According to r2SCAN, an O atom (bonded to 1 In and 3 Zn; 3.34 Å from the defect) at an O vacancy holding two H (charge +2; as one H on metal and a hydroxyl; the missing O was bonded to 2 In and 2 Zn; nearest metals Zn at 2.0 Å, In at 2.1 Å, In at 2.6 Å, Zn at 3.0 Å and Zn at 3.0 Å) in amorphous In-Zn mixed oxide with a molar In-to-Zn ratio of 1:2 (remark: not checked against measurements; a learned potential made the glass; without the cell's charged background, about 0.2 eV higher per unit of positive charge; with the core hole its sign may differ) has an initial-state O 1s core-level binding energy shift relative to the O average in the defect-free film of 0.33 eV and an initial-state contribution to the O 1s binding energy shift, referenced to the same atom with no defect present of 0.06 eV.
At the HSE06 (relaxed in HSE06) level, an O vacancy holding two H in amorphous InGaZnO4 (cooled at 3 K/ps) (mean over sites, Fermi level at the conduction band minimum, against ½O2 and ½H2) (remark: a learned potential made the glass; not checked against measurements) shows an E_form, charge state +2 of 2.94 eV and an E_form, charge state 0 of 3.90 eV.
At the LAK ΔSCF on r²SCAN geometries level, a Hf atom (bonded to 7 O at 2.07 to 2.37 Å; 5.5 Å into the amorphous HfO2 from the electrode's outer plane) in a stack of HfO2 (amorphous) between the (111) faces of two platinum electrodes (remark: atoms' shifts narrowly missed their lab check; one small model of the interface; the stack has a lower, rebuilt form; the shift's zero is unsure by a few tenths of an eV; the frozen core made Hf's shifts 21% too large in test molecules) shows a ΔE_B(Hf 4f) relative to the a-HfO2 average taken 3–5.5 Å from the metal electrode of 0.20 eV.
At the ωB97M-V/SMD//B3LYP-D4 level, HF2⁻-mediated Si–Ge bond scission in the SiGe model cluster SiH2(GeH3)-GeH3 in water (1 M etchant, 3 more waters treated explicitly, associative channel) (remark: this method missed its lab check) shows an electronic energy of the entrance-channel complex relative to the separated-reactant asymptote of -23.7 kJ/mol, an electronic energy ΔE of the first TS (formation of the silicon-fluorine bond) with the isolated reactants as zero of 2.8 kJ/mol, a relative electronic energy of the first intermediate (adduct, separated reactants = 0) of 0.9 kJ/mol, an INT2 electronic energy relative to infinitely separated reactants (bond broken, new substituent on the central atom) of 21.8 kJ/mol, an electronic energy of the third transition state relative to the separated reactants (Si-F forms and H transfer) of 23.5 kJ/mol and an electronic energy of the third intermediate relative to the separated reactants (with the bond broken and a new group on the center) of 12.2 kJ/mol.